DFT results

## Ti2PtCu (space group P4/mmm, tetragonal), neutral C in an interstitial position, 32-atom cell, μi = μi(pure element)
r2SCAN results
defect formation energy: -0.65 eV

## Cs2KRbTe6 (space group Cm, monoclinic)
MS2 results
formation energy: -0.81 eV atom⁻¹

## SrZnIn2Sn (space group I4mm, tetragonal)
PBEsol results
formation energy: -0.34 eV atom⁻¹

## Fe6BSiGe (space group P-6, hexagonal)
HSE06 results
calculated band gap Eg: 0.00 eV